Calculated properties

diamond cubic elemental silicon, Te–Al complex (Te$_\text{Si}$–Al$_\text{Si}$), charge 0, spin 1/2, about C3v symmetry, nucleus: Te with 3 Si at 2.62 Å and 1 Al at 2.69 Å, part of the defect, 2.62 Å from the atom with the most spin by DFT-HSE06 (remark: the cell is far too small for this state; the isotropic part lacks core polarization; in a test radical the isotropic part was over 25% off the all-electron value) -> principal ¹²⁵Te hyperfine value (smallest in size) -2388 MHz, principal ¹²⁵Te hyperfine value (middle in size) -2388 MHz, principal ¹²⁵Te hyperfine value (largest in size) -2488 MHz